According to r2SCANh, LN-type ZnTiO3 has a formation energy per atom of -2.7 eV atom⁻¹. Experiment gives ZnTiO3 (R-3) a formation enthalpy of -309.1 kcal/mol (298 K).